DFT results

## amorphous InGaZnO4 of low density (5.53 g/cm³), In atom (bonded to 5 O at 2.09 to 2.17 Å), defect-free, quenched sample 3
r2SCAN results
remark: such values missed their lab check, which had only other elements; a learned potential made the glass
quadrupole coupling C_Q of ¹¹⁵In: -166 MHz
field-gradient asymmetry η: 0.64